Computed values

gaseous TiCl4(thf), name: tetrachloro(tetrahydrofuran)titanium | ωB97M-V without VV10//ωB97X-D3(BJ) | dipole moment μ: 6.12 D
gaseous GaH2(CH3) | ωB97X-D3(BJ) | μ: 0.77 D
gaseous RuH(CH3)(cod)(CO)2, cod: 1,5-cyclooctadiene | ωB97X-D3(BJ) | μ: 3.87 D
gaseous Ta(PH2)Cl4 | ωB97X-D3(BJ) | μ: 0.89 D